Computed values

MACE-MPA-0 (machine-learned potential) run on MgNiGaO4 (space group Imma) finished: atomic volume = 10 Å3/atom
PBEsol run on LuScTa2O8 (space group P2), (100)-plane biaxial strain: +0.75% finished: strain energy Es = 0.645 meV/atom, average in-plane normal stress (+ tensile, − compressive) = 1.390 GPa
r2SCAN run on Nb3CrAl2Si2 (space group P3m1) (remark: without LO-TO splitting) finished: highest Γ-point phonon frequency = 450 cm^-1
PBEsol+D3 run on K2GeI6 (space group I4/m) finished: formation energy from the elements = -1.3 eV/atom